First-principles data

ordered Ga₀.₅Al₀.₅N (P3m1) / HSE / theoretical smallest direct gap: 4.216 eV
ordered In₀.₇₅Al₀.₂₅P₀.₅As₀.₅ (Cm), -1% (001) biaxial strain / GGA-PBEsol / theoretical smallest direct gap: 0.582 eV
wurtzite MgS (P6₃mc) / HSE / theoretical smallest direct gap: 4.451 eV
HfSSe (P3m1), uniaxial [11̄00] strain of -1.5% / GW (G0W0 from PBE) / theoretical smallest direct gap: 2.246 eV